* Co<sub>2</sub>AuAl<sub>3</sub> in No. 123: r²SCAN magnitude of the Au quadrupole coupling constant 118 MHz, highest ν<sub>NQR</sub>(Au) 59.1 MHz
* CoAgZn<sub>6</sub> in No. 187: r2SCAN + SOC magnetic anisotropy constant K 0.11 MJ/m³, magnetic anisotropy energy (MAE) 0.075 meV per magnetic atom
* BiSb<sub>3</sub>Te<sub>3</sub>S<sub>3</sub> in No. 8, conduction-band electrons: r2SCAN + SOC (remark: The undoped crystal's own electrons and holes change the coefficient by 10 μV/K or more up to 10¹⁹ per cm³ at 600 K and up to 10¹⁹ at 900 K, and the second set's often at heavier doping and lower temperature too. Those values hang on the gap, and on giving electrons and holes the same relaxation time. r2SCAN usually makes a gap too narrow. HSE06 gives these bands a gap of 0.27 eV) (S²σ/τ)_max at room temperature 4.6 ×10¹⁰ W/(m K² s), (S²σ/τ)_max at T = 600 K 17 ×10¹⁰ W/(m K² s), (S²σ/τ)_max at T = 900 K 31 ×10¹⁰ W/(m K² s)
* RhPt<sub>2</sub>Zn<sub>6</sub> in No. 12: r²SCAN EFG tensor eigenvalue V<sub>zz</sub> for Pt 12.6 ×10²¹ V/m², platinum electric field gradient (EFG) asymmetry parameter 0.38
* ScInO3 in R-3, Mg on Sc's site, in the growth that favours it most: r2SCAN with HSE06 band edges formation energy with the Fermi level at midgap 0.42 eV
* MgBeSe<sub>2</sub> in No. 8: r²SCAN hole polaron effective mass 0.95 m_e
* bismuth metasilicate in No. 36, Al atom occupying a Si lattice site, in the growth limit that most favours this defect: r2SCAN with HSE06 band edges (remark: further charges may be stable) formation energy with the Fermi level at midgap -0.17 eV
* Sr<sub>2</sub>Sb<sub>2</sub>O<sub>2</sub>Se<sub>3</sub> in No. 12, Sn atom occupying a Sb lattice site, in the growth limit that most favours this defect: r2SCAN with HSE06 band edges (remark: By its imaginary polar vibration the perfect crystal would distort at 0 K, and these numbers are for the undistorted form) E<sub>f</sub>(q = 0, E<sub>F</sub> = E<sub>VBM</sub>) 0.62 eV, E<sub>f</sub>(q = -1, E<sub>F</sub> = E<sub>VBM</sub>) 0.62 eV
* ilmenite-type ZnTiO3 in R-3, O vacancy: DD-RSH-CAM (remark: further charges may be stable) charge-state transition level (0/1-) under the CBM 1.46 eV
* CsGa7 in R-3m: r2SCAN + SOC (remark: The undoped crystal's own electrons and holes change the coefficient by 10 μV/K or more up to 10²⁰ per cm³ at 300 K, up to 10²⁰ at 600 K and up to 10²⁰ at 900 K, and the second set's often at heavier doping and lower temperature too. Those values, of which some even have their sign reversed, hang on the overlap, and on giving electrons and holes the same relaxation time. r2SCAN can close a real gap. HSE06 gives these bands no gap) ratio of c-axis electrical conductivity to relaxation time at room temperature without doping 18 ×10¹⁸ per Ω m s, ratio of c-axis electrical conductivity to relaxation time at 600 K without doping 16 ×10¹⁸ per Ω m s, ratio of c-axis electrical conductivity to relaxation time at 900 K without doping 14 ×10¹⁸ per Ω m s
* Y<sub>3</sub>RuAu<sub>2</sub> in No. 123, 197Au Mössbauer effect: r²SCAN Au quadrupole splitting -0.54 mm/s, EFG tensor eigenvalue V<sub>zz</sub> for Au -5.11 ×10²¹ V/m², gold electric field gradient (EFG) asymmetry parameter 0.00
* yttrium oxynitrate in No. 54, T = 300 K: r2SCAN+rVV10 median v<sub>g</sub> (heat carriers, highest-κ direction) 2.4 km s⁻¹, τ<sub>median</sub> of heat carriers along the axis of largest κ 2.3 ps
* RbCuUS<sub>3</sub> in No. 63: r²SCAN m(Cu) -0.04 μB
* Fr<sub>2</sub>SrV<sub>4</sub>O<sub>12</sub> in No. 123, T = 300 K: r2SCAN+U frequency at which the normalised accumulated lattice thermal conductivity for 100 nm crystallites reaches 50% 103 1/cm, frequency at which the normalised accumulated lattice thermal conductivity for 100 nm crystallites reaches 90% 833 1/cm
* vanadium sesquioxide in No. 61: r2SCAN + SOC magnetic anisotropy constant K 0.33 MJ/m³, magnetic anisotropy energy (MAE) 0.051 meV per magnetic atom
* Cs<sub>2</sub>LiVS<sub>4</sub> in No. 70, conduction-band electrons: HSE06 + SOC Seebeck coefficient S at room temperature and doping concentration 1e+18 cm⁻³ -553 μV/K, Seebeck coefficient S at room temperature and doping concentration 1e+19 cm⁻³ -356 μV/K, Seebeck coefficient S at room temperature and doping concentration 1e+20 cm⁻³ -171 μV/K, Seebeck coefficient S at room temperature and doping concentration 1e+21 cm⁻³ -61 μV/K
* Cs<sub>6</sub>AuH<sub>2</sub>Br<sub>3</sub> in No. 12, 197Au Mössbauer effect: r2SCAN+rVV10 Au quadrupole splitting 0.25 mm/s, EFG tensor eigenvalue V<sub>zz</sub> for Au 2.12 ×10²¹ V/m², gold electric field gradient (EFG) asymmetry parameter 0.80
* Y<sub>4</sub>CuAg in No. 123: r²SCAN number of electrons outside the atoms per formula unit 0.39
* Bi2Ti4O11 in C2/c, Nb on Ti's site, site 8f at 0.05 0.25 0.64, in the growth that favours it most: r2SCAN with HSE06 band edges E<sub>f</sub>(q = +1, E<sub>F</sub> = E<sub>VBM</sub>) -2.42 eV, E<sub>f</sub>(q = -1, E<sub>F</sub> = E<sub>VBM</sub>) 4.51 eV
* V<sub>2</sub>Pd<sub>8</sub>Cu in No. 12: r2SCAN + SOC V orbital moment for magnetization along [−0.21 0 1] 0.026 μB, Cu orbital moment for magnetization along [−0.21 0 1] 0.001 μB, V orbital moment for magnetization along [203] 0.019 μB, Cu orbital moment for magnetization along [203] 0.003 μB
* Li<sub>16</sub>Ta<sub>2</sub>ON<sub>8</sub> in No. 148: r²SCAN hole Fröhlich parameter α<sub>h</sub> 4.05, hole-polaron binding energy E<sub>b</sub> 327 meV
* FePd12Bi3 in P4/mmm: r2SCAN + SOC iron orbital moment m<sub>orb</sub> for S ∥ c 0.036 μB, iron orbital moment m<sub>orb</sub> for S ∥ a 0.062 μB
* PdAgAu in C2/m, 197Au Mössbauer spectrum: r²SCAN Au quadrupole splitting 0.57 mm/s, EFG tensor eigenvalue V<sub>zz</sub> for Au 5.32 ×10²¹ V/m², gold electric field gradient (EFG) asymmetry parameter 0.24
* K<sub>2</sub>Zn(H<sub>2</sub>P<sub>2</sub>O<sub>7</sub>)<sub>2</sub>·2H<sub>2</sub>O in No. 2, H vacancy, Wyckoff position 2i (0.45, 0.23, 0.43), at the chemical potential limit that most favours the defect: r2SCAN with HSE06 band edges formation energy with the Fermi level at midgap 0.35 eV
* Ti5Mn4In in P4/mmm: r²SCAN E<sub>hull</sub> 28 meV/atom
* CaCo<sub>2</sub>Zn in No. 160: r2SCAN + SOC magnetic anisotropy constant K -0.54 MJ/m³, magnetic anisotropy energy (MAE) -0.12 meV per magnetic atom
* Ba<sub>3</sub>W<sub>2</sub>O<sub>9</sub> in No. 167, Cl atom occupying an O lattice site, crystallographic site 18e at (0.85, 0, 0.25), synthesis conditions most favoring the defect: r2SCAN with HSE06 band edges (remark: further charges may be stable) E<sub>f</sub>(q = +1, E<sub>F</sub> = E<sub>VBM</sub>) -1.40 eV, E<sub>f</sub>(q = 0, E<sub>F</sub> = E<sub>VBM</sub>) 2.54 eV
* BaCu<sub>2</sub>S<sub>2</sub> in No. 139: GW (G0W0@r2SCAN) calculated band-gap energy 1.59 eV [measured: BaCu2S2 (phase not stated): band gap 2.3 eV]
* film of hexagonal CdSe(11-20) on orthorhombic ZnAs(100): r2SCAN+rVV10 with HSE06 band edges E<sub>v</sub>(CdSe) - E<sub>v</sub>(ZnAs) -1.24 eV, E<sub>c</sub>(CdSe) - E<sub>c</sub>(ZnAs) -0.70 eV
* Ti6PtGa5 in Immm: r²SCAN EFG tensor eigenvalue V<sub>zz</sub> for Pt -24.5 ×10²¹ V/m², platinum electric field gradient (EFG) asymmetry parameter 0.17
* Mg<sub>0.875</sub>Mn<sub>0.125</sub>Te in No. 186, chemically disordered alloy: r2SCAN+rVV10 average magnitude of the local Mn spin moment (atomic spheres) 4.41 μB
* Mg3Ir3CuGa2 in P-62m: r²SCAN E<sub>hull</sub> 89 meV/atom